Calculated properties

Q: What does RPBE on rescaled r²SCAN geometries give for the point defect Br_i in IrSi in #62 (competing low-energy geometry, Br_Si plus the kicked-out Si in an off-lattice position, Br coordination: 6 Ir + 2 Si, d(Br–nearest ideal Si site) = 0.14 Å) (remark: not checked against measurements; the lowest interstitial has a host atom off its site, which may take a high barrier to reach; the small cell strains the interstitial, raising its energy)?
A: The energy above the r2SCAN ground-state configuration (Br coordinated by 6 Ir and 3 Si, host Si displaced from its lattice position, ZPE not included) is -0.03 eV.

Task: estimate the r²SCAN+rVV10 on rescaled r²SCAN geometries result for the point defect S_i in TiSi2 in #70 (competing low-energy geometry, S_Si plus the kicked-out Si in an off-lattice position, S coordination: 5 Ti + 7 Si, d(S–nearest ideal Si site) = 0.06 Å) (remark: not checked against measurements; the lowest interstitial has a host atom off its site, which may take a high barrier to reach).
Answer: energy above the r2SCAN ground-state configuration (S coordinated by 5 Ti and 4 Si, host Si displaced from its lattice position, ZPE not included) 0.08 eV

Q: What does RPBE on rescaled r²SCAN geometries give for the point defect O_i in Nb4N3 in #139 (another low-energy configuration, O with 6 neighboring Nb, 2.07 Å from the closest Nb site of the perfect crystal) (remark: not checked against measurements; the lowest interstitial has a host atom off its site, which may take a high barrier to reach)?
A: The relative energy above the r2SCAN lowest-energy site, where O has 6 Nb nearest neighbors and host N atoms are relaxed off their lattice sites, no ZPE is 0.17 eV.

Task: estimate the r2SCAN result for the point defect Cl_i in RhSi in #62 (competing low-energy geometry, Cl_Si plus the kicked-out Si in an off-lattice position, Cl coordination: 6 Rh + 1 Si, d(Cl–nearest ideal Si site) = 0.48 Å) (remark: not checked against measurements).
Answer: energy above the r2SCAN ground-state configuration (Cl coordinated by 4 Rh and 3 Si, host Si displaced from its lattice position, ZPE not included) 0.04 eV

Q: What does r2SCAN give for the point defect F_i in RuO2 in #136 (secondary low-lying site, F bonded to 2 Ru and 4 O, O sublattice distorted off its ideal sites, 1.19 Å from the nearest unrelaxed O site) (remark: not checked against measurements; run without spin, though r2SCAN would give the crystal moments)?
A: The energy above the r2SCAN ground-state configuration (F coordinated by 3 Ru and 4 O, host O displaced from its lattice position, ZPE not included) is 0.04 eV.

Q: What does r2SCAN give for the point defect H_i in NiSi2 in #225 (additional low-energy H_i geometry, neighbors Ni ×1 and Si ×2, nearest perfect-crystal Si site 1.39 Å away) (remark: not checked against measurements)?
A: The ZPE-uncorrected site energy measured from the r2SCAN-preferred hydrogen site (coordination of 8 Si and 6 Ni) is 0.14 eV.